First-principles data

Task: estimate the r2SCAN result for an O atom (bonded to 1 In and 3 Zn; 1.58 Å from the defect) at an O vacancy with one H 3.7 Å away (charge +1; as H on metal; the missing O was bonded to 3 In and 2 Zn; the metals nearest to the vacant site are Zn at 2.2 Å, In at 2.2 Å, In at 2.3 Å, In at 2.5 Å and Zn at 2.5 Å) in amorphous 2:1:3 indium-gallium-zinc oxide (remark: not checked against measurements; a learned potential made the glass; without the cell's charged background, about 0.2 eV higher per unit of positive charge; with the core hole its sign may differ).
Answer: initial-state O 1s binding energy relative to the average for oxygen in the defect-free film -0.28 eV and initial-state oxygen 1s core-electron binding energy minus that of the same atom without the defect -0.34 eV